Calculated properties

Ti2SO (Imm2, No. 44), [100] axis strained uniaxially by +1%; DFT-PBEsol; a 3.015 Å; lattice constant b 6.083 Å; lattice parameter c 5.312 Å; crystallographic density Dx 4.901 g/cm^3; ⟨dNN⟩ 2.245 Å; shortest O–neighbor distance in the first coordination shell 2.209 Å
Co5Cu3 (P-6m2, No. 187), (0001) in-plane biaxial strain of +2.4%; DFT-PBE; a 2.575 Å; lattice parameter c 16.32 Å; crystallographic density Dx 8.595 g/cm^3; ⟨dNN⟩ 2.504 Å; shortest Cu–neighbor distance in the first coordination shell 2.568 Å; maximum first-shell Cu–neighbour separation r_max 2.579 Å
AgCu3Ni2Sn2 (Pm, No. 6), (001) in-plane biaxial strain of +1%; DFT-PBEsol; a 5.408 Å; lattice constant b 4.365 Å; lattice parameter c 5.442 Å; crystallographic density Dx 9.586 g/cm^3; ⟨dNN⟩ 2.597 Å; shortest Ni–neighbor distance in the first coordination shell 2.610 Å
Mn2AuZn (P4/mmm, No. 123); DFT-PBE (remark: not the ground state); a 3.171 Å; lattice parameter c 6.119 Å; crystallographic density Dx 10.04 g/cm^3; ⟨dNN⟩ 2.693 Å; shortest Au–neighbor distance in the first coordination shell 2.761 Å; maximum first-shell Au–neighbour separation r_max 3.171 Å